Computed values

| Formula | Case | Theory | Remark | s-projected atomic spin population (PAW sphere) [electrons] | p component of the local spin magnetization in the PAW sphere [electrons] | Local d spin magnetization in the PAW sphere [electrons] |
|---|---|---|---|---|---|---|
| amorphous InGaZnO4 | Zn atom (neighbours O at 1.99, 1.99, 1.99 and 2.00 Å; nearest metal Zn at 2.81 Å; 4.59 Å from the defect) at an O vacancy (charge +1; the missing O was bonded to 1 In, 1 Ga and 2 Zn; nearest metals Ga at 1.9 Å, Zn at 2.3 Å, In at 2.4 Å, Zn at 2.4 Å and In at 3.6 Å) | LAK on r2SCAN geometries | a learned potential made the glass; it may ionize in a larger cell; this form is never the stable one in HSE06 | 0.004 | 0.003 | 0.001 |